DFT results

compound  symmetry  system  method  volume per atom [Å^3/atom]
Fr3Cs2HBr4  C2/m  -  r2SCAN  48.0
YInCu  No. 107  -  HSE06  21.2
Sr2Ca2Bi2S  No. 139  -1.5% [001] uniaxial strain  r2SCAN  33.6
ordered MgS0.5Se0.5  No. 166  -  BEEF-vdW  19.5
IrPtSi  No. 216  -  BLYP  16.0
ordered Sc0.6Ga0.2Al0.2N  No. 160  +1.5% [0001] uniaxial strain  r2SCAN  13.1
Co2ZrGe2  No. 139  biaxial ε∥ = +0.8%, (110) plane  HSE03  14.4
SrCu3Ag2  P6/mmm  -  AM05  17.7